Computed values

C13H18N2O3Sn (P-1) by r2SCAN+rVV10 → field gradient Vzz (Sn) -51.0 ×10²¹ V/m², field gradient's asymmetry (Sn) 0.14
BaRhBiSb (Cmcm) by r2SCAN+rVV10 → field gradient Vzz (Ba) -1.64 ×10²¹ V/m², field gradient's asymmetry (Ba) 0.10, quadrupole coupling size (Ba) 9.34 MHz, highest NQR line (Ba) 4.68 MHz, field gradient Vzz (Rh) -2.36 ×10²¹ V/m², field gradient's asymmetry (Rh) 0.77
Tl3Y2PuSe6 (C2/m) by r2SCAN+rVV10 → field gradient Vzz (Y) 0.93 ×10²¹ V/m², field gradient's asymmetry (Y) 0.07
YMg2MnH8 (P-3m1) by r²SCAN → field gradient Vzz (Mn) 1.30 ×10²¹ V/m², field gradient's asymmetry (Mn) 0.00, quadrupole coupling size (Mn) 10.4 MHz, highest NQR line (Mn) 3.11 MHz
La2YRh (Pnma) by r²SCAN → field gradient Vzz (Rh) 9.28 ×10²¹ V/m², field gradient's asymmetry (Rh) 0.44
TaVMoO6 (P-31c) by r2SCAN+U → field gradient Vzz (O) 4.20 ×10²¹ V/m², field gradient's asymmetry (O) 0.40, quadrupole coupling size (O) 2.60 MHz, highest NQR line (O) 0.757 MHz
Ti2NbZn6 (P6/mmm) by r²SCAN → field gradient Vzz (Ti) -7.63 ×10²¹ V/m², field gradient's asymmetry (Ti) 0.04, quadrupole coupling size (Ti) 45.6 MHz, highest NQR line (Ti) 9.76 MHz, field gradient Vzz (Nb) -18.8 ×10²¹ V/m², field gradient's asymmetry (Nb) 0.00
ordered Zr0.25Ti0.75Ru (Pmmm) by r²SCAN → field gradient Vzz (Zr) 1.22 ×10²¹ V/m², field gradient's asymmetry (Zr) 0.72, quadrupole coupling size (Zr) 5.21 MHz, highest NQR line (Zr) 1.44 MHz
InW4Se8 (F-43m) by r²SCAN → field gradient Vzz (In) 1.94 ×10²¹ V/m², field gradient's asymmetry (In) 0.00, quadrupole coupling size (In) 36.2 MHz, highest NQR line (In) 6.04 MHz, field gradient Vzz (W) 4.02 ×10²¹ V/m², field gradient's asymmetry (W) 0.71
Zr2Fe3Ge (P63/mmc) by r²SCAN → field gradient Vzz (Ge) -1.75 ×10²¹ V/m², field gradient's asymmetry (Ge) 0.00, quadrupole coupling size (Ge) 8.31 MHz, highest NQR line (Ge) 1.39 MHz
Ti3NbMo (C2/m) by r²SCAN → field gradient Vzz (Nb) 1.47 ×10²¹ V/m², field gradient's asymmetry (Nb) 0.14, quadrupole coupling size (Nb) 11.4 MHz, highest NQR line (Nb) 1.90 MHz, field gradient Vzz (Mo) 4.14 ×10²¹ V/m², field gradient's asymmetry (Mo) 0.55
Mn2Pd3Al (P2/m) by r²SCAN → field gradient Vzz (Mn) -1.61 ×10²¹ V/m², field gradient's asymmetry (Mn) 0.78, quadrupole coupling size (Mn) 12.8 MHz, highest NQR line (Mn) 3.52 MHz, field gradient Vzz (Al) -0.95 ×10²¹ V/m², field gradient's asymmetry (Al) 0.11